With r2SCAN meta-GGA, we obtain for La2Pd5Sb3 (Cmc21) an electron occupation of the 5s subshell per antimony atom of 1.5, an antimony 5s band centre (filled states only, Fermi level at zero) of -9.98 eV, an electron occupation of the 5p subshell per antimony atom of 3.5 and an antimony 5p band centre (filled states only, Fermi level at zero) of -3.34 eV.
With r²SCAN+rVV10, we obtain for monoclinic K5SnAs3 (P21/c, no. 14) an occupied As 4s band center relative to the valence band maximum of -9.30 eV, an electron occupation of the 4p subshell per arsenic atom of 4.4 and an occupied As 4p band center relative to the valence band maximum of -0.99 eV.
With r²SCAN+rVV10, we obtain for monoclinic Tl2CeYS4 (P2/m, no. 10) a magnetic moment of 0.1 Bohr magnetons per atom.
With HSE06 hybrid DFT, we obtain for orthorhombic Mg30MnFeO32 (Pmmm, no. 47) a largest sphere-integrated Mn moment magnitude of 4.20 Bohr magnetons and a largest sphere-integrated Fe moment magnitude of 3.45 Bohr magnetons.
Calculations on Hf6RuGa2 (P-62m) with r2SCAN meta-GGA yield an electron occupation of the 5d subshell per hafnium atom of 3.0, a hafnium 5d band centre (filled states only, Fermi level at zero) of -1.76 eV, an electron occupation of the 4d subshell per ruthenium atom of 7.3, a ruthenium 4d band centre (filled states only, Fermi level at zero) of -2.86 eV, an electron occupation of the 4s subshell per gallium atom of 1.1 and a gallium 4s band centre (filled states only, Fermi level at zero) of -6.56 eV.
Calculations on orthorhombic Y3Mg11 (Immm, no. 71) with r2SCAN meta-GGA yield an optical absorption per unit volume of a small spherical particle in water between 400 and 700 nm of 19 μm²/μm³ and an optical absorption per unit volume of a small spherical particle in water between 700 and 1350 nm of 5.9 μm²/μm³.
With r2SCAN meta-GGA, we obtain for monoclinic Pd3Pt2Ga2 (C2/m, no. 12) a C46 of 17.0 GPa.
With r2SCAN meta-GGA, we obtain for tetragonal TiMnRuSn (I-4m2, no. 119) an electron occupation of the 5s subshell per tin atom of 1.3, an occupied Sn 5s band center relative to the valence band maximum of -8.82 eV, an electron occupation of the 5p subshell per tin atom of 3.2 and an occupied Sn 5p band center relative to the valence band maximum of -3.89 eV.
Calculations on Fe2Si (Cmcm) with r2SCAN meta-GGA yield a real relative permittivity (n² − k²) at 633 nm of -1.1 and an imaginary part of the dielectric function at 633 nm of 16.
Calculations on monoclinic MnScN2 (C2/m, no. 12) with r2SCAN meta-GGA yield a dNN(Mn–N) of 1.98 Å and a dNN(Sc–N) of 2.16 Å.
Calculations on Y4AuTe2S (P2/m) with r²SCAN+rVV10 yield a reflectivity at 450 nm of 28 %, a reflectivity at 550 nm of 29 %, a reflectivity at 633 nm of 32 % and a reflectivity at 650 nm of 33 %.
Calculations on rhombohedral La2CoFeO6 (R-3, no. 148) with r²SCAN+U yield a hole effective mass in the ab plane of 1.0 mₑ and a hole mass parallel to the c-axis of 1.0 mₑ.